Computed values

With HSE, we obtain for Ba2SrIrO6 (space group C2/m) a net magnetization of 0.30 μB/atom. With r²SCAN, we obtain for PtPdNi2 (space group R3m, no. 160) an atomic volume of 13.2 Å^3/atom. With r²SCAN, we obtain for a neutral manganese monovacancy (V_Mn) in TaMnIrRh (space group I-4m2, no. 119) (supercell size: 32 atoms, reference: pure elements) (remark: doubtful: it includes the strain energy of another functional's geometry) an E_form of 1.51 eV. With GGA-PBEsol, we obtain for a rhenium atom occupying a strontium lattice site (Re_Sr) in infinite-layer SrCuO2 (space group P4/mmm, no. 123) (1 of 8 replaced) (remark: doubtful: differences from other cells or methods may come from unequal k-meshes, smearings or other settings) a highest spin moment of any atom of 1.126 μB. With GGA-PBEsol, we obtain for a (101)-oriented MnN surface (space group I4/m, no. 87) (8.3 Å slab) a net magnetization of 0.18 μB/atom. With HSE, we obtain for a (001)-oriented YGeBi surface (space group Cmcm, no. 63) (8.3 Å slab) a DOS within ~0.2 eV of EF of 0.317 states/eV per atom. With rVV10, we obtain for a copper atom occupying a zinc lattice site (Cu_Zn) in Mg5AgZn2 (space group Fmmm, no. 69) (1 of 8 replaced) a DOS within ~0.4 eV of EF of 0.320 states/eV per atom. Calculations on the (100) surface of InAl4N5 (space group I-4) (3.5 Å film) with r²SCAN+SOC yield a CBM depth below vacuum of 5.16 eV. Calculations on a phosphorus atom occupying a tellurium lattice site (P_Te) (next to 3 Mn and 1 Pd) in MnPdTe2 (space group R3m, no. 160) (1 of 14 replaced) with r²SCAN (remark: doubtful: it includes the strain energy of another functional's geometry) yield a substitutional energy of 0.53 eV. With HSE, we obtain for the (010) surface of CuHgO2 (space group C2/m) (4.5 Å film) a highest spin moment of any atom of 0.304 μB. With r²SCAN+SOC, we obtain for neutral antisite titanium on the hafnium sublattice (Ti_Hf) in HfTi3C2 (space group P-3m1, no. 164) (supercell size: 36 atoms, reference: pure elements) (remark: doubtful: it includes the strain energy of another functional's geometry) an E_form of 0.07 eV. With rev-vdW-DF2, we obtain for a scandium atom occupying a platinum lattice site (Sc_Pt) in Pt2Al3 (space group P-3m1, no. 164) (1 of 18 replaced) a DOS within ~0.4 eV of EF of 0.234 states/eV per atom.